Simulation summary

- triclinic Y2Te4SO14 [#2]: r2SCAN bulk modulus 53 GPa
- tetragonal CuIr2Ru [#123]: r2SCAN interband ε2 (3 eV) 18, interband ε2 (5 eV) 6.2
- tetragonal PdPaP2 [#139]: r2SCAN plasma frequency 2.68 eV, rms Fermi velocity 4.04 ×10⁵ m/s, resistivity times mean free path 29.0 ×10⁻¹⁶ Ω m², lowest plasma frequency 0.92 eV, highest plasma frequency 3.22 eV, resistivity times mean free path along best axis 20.3 ×10⁻¹⁶ Ω m²
- Sr2Ni3PdGe4 [P-4m2]: r2SCAN reflectance (450 nm) 42 %, reflectance (550 nm) 53 %, reflectance (633 nm) 61 %, reflectance (650 nm) 62 %
- monoclinic Zr2Hf2Mg [#15]: r2SCAN absorption of a small sphere in water (400 to 700 nm) 13 μm²/μm³, absorption of a small sphere in water (700 to 1350 nm) 4.8 μm²/μm³
- monoclinic PaY2Rb2Te6 [#12]: r2SCAN+rVV10 other spins edge below the valence band top 0.88 eV, other spins edge above the conduction band bottom 0.10 eV
- triclinic C10H7CuN7O [#2]: r2SCAN+rVV10 magnetic moment 0.00 μB per atom
- cubic SnCoCu6S8 [#216]: r2SCAN mean Bader basin volume (Cu) 13.1 Å³, mean Bader basin volume (Co) 12.3 Å³, mean Bader basin volume (Sn) 17.5 Å³, mean Bader basin volume (S) 22.9 Å³
- monoclinic Ga2Au3Pd [#12]: r2SCAN states at the Fermi level 0.26 per eV per atom
- monoclinic Al8Cr3 [#12]: r2SCAN electrons per atom (filled shells, Cr 3d) 5.2, band centre from the Fermi level (filled shells, Cr 3d) -1.93 eV, electrons per atom (filled shells, Al 3p) 2.2, band centre from the Fermi level (filled shells, Al 3p) -4.06 eV
- Tl3BiSc2S6 [C2/m]: r2SCAN shifted to the HSE06 gap refractive index at long wavelengths 2.98, electronic permittivity 8.90, refractive index at 589 nm 3.46, birefringence at long wavelengths 0.059, birefringence at 589 nm 0.055, onset of direct absorption at 1 per μm 2.21 eV
- XeF2 [I4/mmm]: HSE06 calculated band gap 4.28 eV